According to DFT (r2SCAN), CaPt2SrZn (space group Imm2) has a hyperbolic spectral bandwidth Δ(ħω) of 0.00 eV and an avg. Im ε_inter for λ from 800 to 2500 nm of 20. According to r²SCAN shifted to the HSE06 gap, Ga4O8Sn (space group C2/m) has a direct absorption edge (α = 1 μm⁻¹) of 4.53 eV, a calculated onset–gap separation (E_onset − E_gap) of 0.49 eV, a direct absorption edge (α = 10 μm⁻¹) of 5.30 eV, an optical absorption coefficient for vertical transitions at a wavelength of 589 nm of 0.00 per μm and an ideal solar conversion efficiency of a 0.5 micron thick PV cell without phonon-assisted absorption of 0.0 %. According to DFT (r2SCAN), CrInMnSe3 (space group Cmcm) has an In NQCC (absolute value) of 115 MHz, a highest nuclear quadrupole resonance frequency of indium of 19.1 MHz, an EFG tensor eigenvalue Vzz for Cr of 2.21 ×10²¹ V/m², an EFG asymmetry parameter η at the Cr site of 0.07, a Cr NQCC (absolute value) of 8.03 MHz and a highest nuclear quadrupole resonance frequency of chromium of 4.02 MHz. At the r²SCAN+rVV10 level, Cm2SiBr2 (space group P-3m1) shows an E_f of -1.42 eV atom⁻¹. At the r²SCAN+rVV10 level, Rb5SbO4Br2 (space group Amm2) shows an effective hole mass along the crystallographic c axis of 2.1 m_e and a hole effective mass along [010] of 6.0 m_e. At the r²SCAN shifted to the HSE06 gap level, Sr2CaWO6 (space group Fm-3m) shows a direct absorption edge (α = 10 μm⁻¹) of 4.87 eV, an optical absorption coefficient for vertical transitions at a wavelength of 589 nm of 0.00 per μm and an ideal solar conversion efficiency of a 0.5 micron thick PV cell without phonon-assisted absorption of 0.0 %. At the DFT (r2SCAN) level, Hf2MoSn (space group P4/mmm) shows a reflection dip wavelength λ_dip of 520 nm and a reflectivity at the dip of 50 %. At the DFT (r2SCAN) level, InNbS2 (space group P-6m2) shows a volume of 20.8 Å3/atom.